First-principles data

Compound; Symmetry; Case; Functional; Result; observed
Na2VAlO4; C2/m, No. 12; spin-unpolarized; DFT-LDA; density of states within about 0.4 eV of the Fermi level 0.568 states/eV per atom; -
Sn4GeSi7; Pm, No. 6; -; DFT (PBEsol); formation energy 0.1 eV/atom; -
InAuO; Cmme, No. 67; P = 3 GPa; r2SCAN meta-GGA; "lattice constant a 6.091 Å; lattice constant b 8.529 Å; lattice constant c 4.406 Å; density 9.511 g/cm³; mean distance to the nearest neighbour 2.116 Å; shortest distance from In to its first shell of neighbours 2.303 Å"; -
Ga2SeS; P63mc; +1.5% biaxial strain in the (0001) plane, other dimensions held; PBE+D3(BJ); "hole mass (harmonic mean over directions) 0.306 m_e; energy relative to the unstrained cell 3.465 meV/atom; mean in-plane stress, positive in tension 1.763 GPa"; -
Pd5AlI2; -; 2D form, in-plane uniaxial ε = -1.5%, ⊥ shortest lattice translation; DFT (PBEsol); lowest optical phonon at the zone centre (negative if imaginary) 57.61 cm⁻¹; -
In2AlN3; P-3m1; at 8 GPa; GW (G0W0 from PBE); calculated smallest direct gap 1.962 eV; -
CoGa2; P4/mmm, No. 123; -; DFT (PBE); formation energy -0.2 eV/atom; -
ZrSe2; P42/nmc; -; SCAN; calculated band gap 0.8 eV; ZrSe2 (1T, P-3m1): band gap 1.1 eV
Mn2CoPd; P4/mmm, No. 123; -; DFT (PBE); volume 13 Å³/atom; -
LaMnSi2; Cmcm; -2% biaxial strain in the (100) plane; DFT (PBEsol); "longest distance from La to its first shell of neighbours 3.310 Å; strain normal to the (100) plane 1.801 %"; -
VCl3; -; 2D form; r2SCAN meta-GGA; largest spin moment on one atom 1.840 μB; -
CdSnGe2O7; C2, No. 5; +2% axial strain along [100] at fixed cross-section; DFT (PBEsol); "hole mass (harmonic mean over directions) 2.618 m_e; energy relative to the unstrained cell 2.813 meV/atom; uniaxial stress, positive in tension 3.846 GPa"; -